Calculated properties

According to r2SCAN+rVV10, Fe(Mn) in MnCdBr₄ (space group R-3m) (1/4 substitution) has a lattice constant a of 3.901 Å, a length of lattice vector c of 37.72 Å, an average nearest-neighbor distance at the 6-coordinate dopant site of 2.652 Å and a lattice volume change on a per-atom basis of -0.791 %.
According to r2SCAN+D3(BJ), V(Cd)⁰ in SnCdRb₂ (space group Cmcm) (32-atom supercell, referenced to the pure elements) (remark: doubtful: it includes the strain energy of another functional's geometry) has an E_f of 1.54 eV.
At the DFT (PBEsol) level, ZnMn₂V (space group P4/mmm) (remark: doubtful) shows a D(E) averaged from about 0.4 eV below to about 0.4 eV above EF of 0.607 states/eV per atom, a spin polarization near the Fermi level of -42.42 % and a highest spin moment of any atom of 1.880 Bohr magnetons.
At the TASK level, a neutral S-on-Se antisite in AlPS2Se2 (space group P222) (24-atom cell) shows a computed width of the largest electronic gap close to EF of 2.598 eV and a computed energy separation between the highest filled and lowest empty states of 2.598 eV.
At the DFT (PBEsol) level, CdPdGd (space group P31m) shows a lattice constant a of 7.533 Å and a length of lattice vector c of 3.898 Å.
According to DFT (PBEsol), V(Te)⁰ in a sheet of GeTe (Ge-rich case, periodic cell with 36 atoms) has an E_f of 1.72 eV.
At the hybrid DFT (HSE06) level, Cu(Co) in AlFeCo₂ (space group Fm-3m) (1/16 substitution) shows a D(E) averaged from about 0.4 eV below to about 0.4 eV above EF of 0.224 states/eV per atom, a spin polarization near the Fermi level of 22.06 %, a total spin moment ms of the cell of 42.01 Bohr magnetons and a highest spin moment of any atom of 3.217 Bohr magnetons.
At the DFT (r2SCAN) level, Sc₂NO (space group C2/c) shows a lattice constant a of 6.321 Å, a b-axis length of 12.62 Å, a length of lattice vector c of 5.472 Å, a density ρ of 4.461 g/cc, an average nearest-neighbor distance of 2.202 Å and a β angle of the conventional unit cell of 125.1 °.
At the SOGGA level, Al₄Ir₇RuTi₄ (space group I4₁/amd) (distant pair) shows a D(E) averaged from about 0.4 eV below to about 0.4 eV above EF of 0.311 states/eV per atom.
At the PBEsol+DMFT level, FeCuMnGe₃ (space group Imma) shows a maximum dynamically screened moment of a d shell in the paramagnetic state of 2.028 Bohr magnetons and a largest instantaneous d-shell magnetic moment of 2.644 Bohr magnetons.
At the DFT (PBEsol) level, Zr5Al3 (space group Fmmm) shows an average volume per atom of 19.7 Å^3/atom.
According to MVS, an AlAu(100) slab (space group I4/mcm) (thickness t = 13.1 Å) has an electron work function of 4.03 eV.